Q: What does LDA (VWN) give for RuCo5Cu2 in Immm (+4.5% shear strain between [001] and [100])?
A: The electronic density of states near the Fermi level (within about 0.2 eV) is 1.406 states/eV per atom, the spin polarization near the Fermi level is -44.57 % and the highest spin magnetic moment among all atomic sites is 1.515 Bohr magnetons.

Q: What does MS-B86bl give for HfV2C2 in Immm (on the lattice of TiV2C2)?
A: The electronic density of states near the Fermi level (within about 0.2 eV) is 0.343 states/eV per atom.

Q: What does LDA (VWN) give for Hf$_8$Cr in I4/mmm?
A: The electronic density of states near the Fermi level (within about 0.2 eV) is 1.486 states/eV per atom.

Task: estimate the vdW-DF-C09 result for Ir$_3$Pt$_2$Al$_5$ in P4/mmm.
Answer: electronic density of states near the Fermi level (within about 0.2 eV) 0.242 states/eV per atom